First-principles data

Task: estimate the DD-r2SCANH result for Re on the Hf site in HfSiO4 (space group I41/amd, No. 141) (1 of 8 replaced) (remark: doubtful).
Answer: calculated widest band gap in the vicinity of the Fermi level 3.722 eV
As measured, undoped HfSiO4 (amorphous) has a band gap of 6.0 eV.

Task: estimate the HSE result for O on the Cl site (4-fold site) in KCdCl3 (space group Imma, No. 74) (1 of 18 replaced).
Answer: ΔE_sub 2.1 eV

Q: What does r²SCAN give for the (001) surface of MgRuO4 (space group P2/c) (5.0 Å film) (remark: doubtful: the gap is so narrow that the bands may be crossed or inverted)?
A: The calculated bandgap is 0.1 eV.

Task: estimate the r²SCAN result for Cd on the Ag site in chalcopyrite AgGaSe2 (1 of 10 replaced).
Answer: unit-cell edge length a 6.021 Å, lattice parameter c 11.12 Å, average nearest-neighbor distance at the 4-coordinate dopant site 2.681 Å and per-atom volume change ΔV/V0 1.304 %

Q: What does MACE-MPA-0 (machine-learned potential) give for YTaN2O (space group Pmc21, No. 26)?
A: The bulk modulus K is 120 GPa.

Q: What does r2SCAN+D4 give for neutral Ag on the La site in LaAg5 (space group F-43m, No. 216) (La-rich environment, 24 atoms per supercell)?
A: The formation energy is 2.5 eV.

Q: What does sX-LDA give for Zn4SnPbGe2As8 (space group C2)?
A: The calculated bandgap is 0.4 eV.

Q: What does rVV10 give for a neutral vacancy on the Ga sublattice (site 4 of 4) in Ga4Al4TeSe7 (space group P3m1, No. 156) (48-atom host supercell, chemical potentials taken from the elemental phases)?
A: The formation energy is 1.3 eV.

Q: What does LDA give for NbSiSb(101) (space group P4/nmm, No. 129) (film 13.3 angstroms in thickness)?
A: The electron work function is 4.9 eV.

Task: estimate the r²SCAN result for S on the Se site in Ti3Se (space group P1, No. 1) (1 of 8 replaced).
Answer: density of states within about 0.4 eV of the Fermi energy 0.779 states/eV per atom

Q: What does revTPSS give for P substituting for Sb in Sc2SbBi (space group P63/mmc) (25% P)?
A: The density of states within about 0.4 eV of the Fermi energy is 0.325 states/eV per atom.

Task: estimate the r2SCAN+SOC result for Hf4NbC2N3 (space group I4mm).
Answer: density of states within about 0.2 eV of the Fermi energy 0.309 states/eV per atom

Q: What does LDA give for Zr4AlN3 (space group P63/mmc, No. 194)?
A: The density of states within about 0.4 eV of the Fermi energy is 0.265 states/eV per atom.

Q: What does r²SCAN give for TiNb2Mo6 (space group P-31m, No. 162)?
A: The ρ_calc is 9.250 g/cc, the mean nearest-neighbour (NN) spacing is 2.727 Å, the unit-cell edge length a is 7.744 Å, the lattice parameter c is 2.798 Å and the mean Nb–neighbor distance (8 nearest neighbors) is 2.770 Å.

Q: What does GGA-PBEsol give for a neutral vacancy on the As sublattice (site 3 of 4) in In7P2As4Sb (space group P1, No. 1) (42-atom host supercell, chemical potentials taken from the elemental phases) (remark: doubtful)?
A: The formation energy is 2.3 eV.

Q: What does LDA give for Te on the Hg site in Cu2HgSiSe4 (space group Pmn21, No. 31) (1 of 4 replaced) (remark: doubtful: it includes the strain energy of another functional's geometry)?
A: The ΔE_sub is 1.9 eV.

Q: What does HISS give for Ba on the Sr site (site 2 of 2) in Sr3ScFe2O9 (space group P-3m1, No. 164) (1 of 9 replaced)?
A: The total spin moment ms of the cell is 21 μ_B and the maximum local spin moment is 3.571 μ_B.

Q: What does r2SCAN+rVV10 give for Ti3Cu(110) (space group P4/mmm, No. 123) (film 4.0 angstroms in thickness)?
A: The density of states within about 0.2 eV of the Fermi energy is 1.212 states/eV per atom.

Task: estimate the DSH result for Fe on the Zn site in wurtzite ZnTe (1 of 18 replaced).
Answer: total spin moment ms of the cell 4 μ_B and maximum local spin moment 3.715 μ_B

Q: What does r2SCAN+rVV10 give for Se on the Cu site in CuMoO4-III (1 of 4 replaced) (remark: not the ground state)?
A: The calculated widest band gap in the vicinity of the Fermi level is 0.358 eV and the calculated E_LUMO − E_HOMO is 0.000 eV.

Q: What does EV93 give for Sn substituting for Ca in CaLa2RuO6 (space group P21/c) (1 in 4)?
A: The total spin moment ms of the cell is 5.999 μ_B and the maximum local spin moment is 1.421 μ_B.

Q: What does SCAN+rVV10 give for HfTa2Ge2 (space group P4/mbm, No. 127)?
A: The mean atomic volume is 17 A^3/atom.

Q: What does PET-OMat-S (machine-learned potential) give for La2H5 (space group I41/amd, No. 141)?
A: The E_f is -0.6 eV per atom.

Q: What does vdW-DF3-opt1 give for Ca3ZrPd4(110) (space group P4/mmm, No. 123) (film 12.0 angstroms in thickness)?
A: The electron work function is 3.4 eV.